Calculations on Nb2WMo3S6Se6 (P-62m) with rev-vdW-DF2 yield a mixing energy relative to WMoS2Se2 and NbMoS2Se2 in the P-6m2 structure of -4.475 meV atom⁻¹.